DFT results

Crystal, Space group, Method, Density of states within about 0.4 eV of the Fermi level [states/eV per atom]
Nb-Ni-Sn compound NbNiSn, "P6₃/mmc, hexagonal", hybrid DFT (HSE06), 0.463